First-principles data

freestanding (111)-oriented HfO₂ thin film 3 cation layers thick, cut from the ferroelectric orthorhombic Pca2_1 phase, polarization along c, H₂O adsorbed on both sides, 4 per side per 45 Å² surface cell | r2SCAN+rVV10 (remark: the same calculation in HSE06 missed its lab check; some molecules are loosely bound and turn easily; sensitive to the arrangement of H; the k-mesh can miss a band edge) | ionization energy (IE) from the bulk VBM at the face with positive polarization charge: 5.52 eV | IE from the bulk valence band edge (P⁻ face): 7.98 eV
a free-standing (101) film of 12 cation layers cut from polar orthorhombic (Pca21) ZrO2, polar axis c, with 1 × (F⁻ added on the positive face and O replaced by F on the negative face) per 37 Å² cell | one-shot HSE06 on r2SCAN+rVV10 orbitals and geometries (remark: not checked against measurements; the k-mesh can miss a band edge) | ionization energy I at the face with positive polarization charge: 7.57 eV | VBM depth below the vacuum level of the negative polar face: 8.11 eV | depth of the conduction band minimum below the vacuum level of the positive polar face: 2.28 eV | EA (negative polar face): 2.81 eV | theoretical band gap (counting any surface states): 5.29 eV
isolated slab with 3 metal-atom layers built from bulk P21/c Hf₀.₅Zr₀.₅O₂ in the (111) orientation, alternating Hf/Zr layers, 4 substitution(s) of 2 F for one O per 49 Å² cell on each side | r2SCAN+rVV10 (remark: not checked against measurements; the k-mesh can miss a band edge) | VBM depth below the mean vacuum level of the two faces: 10.04 eV | E_vac − E_CBM averaged over both faces: 5.33 eV | theoretical band gap (counting any surface states): 4.70 eV